Calculations on CdSnO2 in P-6m2 with rVV10 yield a V/N of 17.9 Å³ per atom.